With r²SCAN+rVV10, we obtain for Bi$_2$Sr$_3$Se$_6$ (space group No. 166) a barrier height for layer gliding of 2.98 meV Å⁻².
Calculations on an Ir$_2$SrGe$_2$(1 0 4) slab (space group No. 139) with LDA yield a surface energy of 1.40 J/m².
Calculations on V$_2$Li$_6$O$_7$ (space group No. 2) with r²SCAN+rVV10 yield an E$_f$ of -2.44 eV atom⁻¹.
With r²SCAN+rVV10, we obtain for PdMoZr$_2$ (space group No. 225) a total magnetic moment per atom of 0.00 Bohr magnetons per atom.
Calculations on Fe$_5$ZrSi$_3$ (space group No. 62) with r2SCAN yield a total magnetic moment per atom of 0.36 Bohr magnetons per atom.
Calculations on ScO (space group No. 59) with the RPA on two polymorphs (on r²SCAN's orbitals) yield a RPA energy relative to the other polymorph of -46 meV atom⁻¹.
With r²SCAN+rVV10, we obtain for a VTaC(01$\bar{1}$3) slab (space group No. 156) a surface energy of 3.35 J/m².
With the study of doping limits (r²SCAN, against HSE06's band edges), we obtain for Sr7Mo4O19 (space group C2/m) an E$_{CBM}$ − E$_{pin}$ for n-type doping of -0.60 eV.
With revTPSS, we obtain for TiSc$_5$N$_6$ (space group No. 12) a cell volume per atom of 11.0 A^3/atom.
With r²SCAN+rVV10, we obtain for PbSb2O6-type SrSb$_2$O$_6$ (space group No. 162) an E$_f$ of -2.14 eV atom⁻¹.
With r²SCAN+rVV10, we obtain for a HfSe(20$\bar{2}$1) slab (space group No. 187) a surface energy of 1.87 J/m².
With HSE06, we obtain for ordered Mg$_{0.125}$Zn$_{0.875}$O (space group No. 156) an E$_f$ of -1.69 eV atom⁻¹.